Computed values

β-silicon carbide, Be on the Si site, 3C polytype, charge -1, spin 1/2, about C3v symmetry, nucleus: C with 1 Be at 1.82 Å and 3 Si at 1.85 to 1.86 Å, 3.22 Å from the atom with the most spin, mean of 3 alike by DD-PBE0 on HSE06 geometries → isotropic ¹³C hyperfine coupling a 8.54 MHz, axial ¹³C hyperfine coupling b (A∥ = a + 2b) 4.24 MHz, net spin on the atom (in its Voronoi cell) 0.038 electrons
cubic C (carbon) (Fd-3m, #227), substitutional Cr, charge -1, spin 1/2, about D2d symmetry, nucleus: C with 4 C at 1.52 to 1.54 Å, 5.05 Å from the atom with the most spin, mean of 4 alike by DD-PBE0 on HSE06 geometries → isotropic ¹³C hyperfine coupling a 1.41 MHz, axial ¹³C hyperfine coupling b (A∥ = a + 2b) 0.14 MHz, net spin on the atom (in its Voronoi cell) 0.001 electrons
m-hafnium oxide, Mg on the Hf site adjacent to C on the O site, charge +1, spin 1/2, on the O site with 3 Hf at a mean 2.08 Å, about C1 symmetry, nucleus: C with 2 O at 1.41 to 1.43 Å, 1 Mg at 2.16 Å and 2 Hf at 2.40 to 2.66 Å, part of the defect and with the most spin by HSE → isotropic ¹³C hyperfine coupling a 87.7 MHz, axial ¹³C hyperfine coupling b (A∥ = a + 2b) 68.0 MHz, net spin on the atom (in its Voronoi cell) 0.598 electrons, net s spin on the atom (in its PAW sphere) 0.024 electrons, net p spin on the atom (in its PAW sphere) 0.337 electrons